Formula; Space group; Method; Calculated E_gap [eV]; expt.
chalcopyrite GaAgS2; I-42d, No. 122; GW (G0W0 from r²SCAN); 2.35; band gap 2.62 eV (298 K)
Co2Pt; Cmcm; r2SCAN meta-GGA; 0.00; -
C20H15FN2O2; P-1, No. 2; HSE06 hybrid DFT; 3.65; -
La2Ir4Ga3Al; P-4m2; r2SCAN meta-GGA; 0.00; -
Al2CS; I-42d; GW (G0W0 from r²SCAN); 2.97; -
C10H12S4; P-1; HSE06 hybrid DFT; 2.94; -
Zr3Pd7; C2/m; r2SCAN meta-GGA; 0.00; -
cesium manganese vanadium selenide (Cs2MnVSe4); Fddd, No. 70; HSE06 hybrid DFT; 1.88; -
cesium mercury cadmium bromide (Cs3Hg2CdBr9); P-3m1, No. 164; r²SCAN+rVV10; 0.00; -
Ba3PdAg intermetallic; Cmcm, No. 63; r2SCAN meta-GGA; 0.00; -
SrCaAu2Sb2; P-3m1; HSE06 hybrid DFT; 0.00; -
sodium technetium chloride (Na3TcCl8); C222, No. 21; HSE06 hybrid DFT; 0.00; -